We ran r²SCAN+rVV10 on Ta3Se2 (No. 139) (remark: without LO-TO splitting) and found that its top optical phonon is 229 cm⁻¹.
When Ga2SrO4 (No. 62) is calculated with r2SCAN, the lowest optical phonon at the zone centre (negative if imaginary) is 85.96 cm⁻¹.
We ran PBEsol on ScLu2Li3S6 (No. 162) and found that its lowest optical phonon at the zone centre (negative if imaginary) is 77.25 cm⁻¹, its mean electronic relative permittivity is 6.793, its long-wavelength refractive index (mean over directions) is 2.606 and its birefringence (extraordinary less ordinary index) is -0.328.
We ran PBEsol on Zn3Hg3S4Te2 (No. 8) and found that its energy of formation is -0.4 eV per atom.
When In2B3N2Sb3 (No. 44) is calculated with r²SCAN+SOC (remark: doubtful: it includes the strain energy of another functional's geometry), the energy of formation is 0.5 eV per atom.
When Zn4MgS3Te2 (No. 44) (-2% [100] uniaxial strain) is calculated with r2SCAN, the static permittivity is 9.
When HfSiC2 (No. 186) is calculated with PBEsol (remark: doubtful), the mean electronic relative permittivity is 12.93 and the long-wavelength refractive index (mean over directions) is 3.595.
We ran r²SCAN+D3(BJ)-ATM on ZnGeO3 (Amm2) (+1.6% uniaxial strain along [010]) (remark: without LO-TO splitting) and found that its top optical phonon is 834 cm⁻¹.
We ran r2SCAN on InAlGa2P4 (Amm2) and found that its lowest optical phonon at the zone centre (negative if imaginary) is 67.21 cm⁻¹.
When InScRbCsO4 (No. 10) is calculated with r2SCAN, the mean distance from the Sc site to its 6 nearest neighbours is 2.192 Å.
We ran TASK on Sc2Se2Te (Immm) and found that its hole mass (harmonic mean over directions) is 0.283 m_e.
When InY2La (No. 25) is calculated with r2SCAN, the bulk modulus is 43 GPa.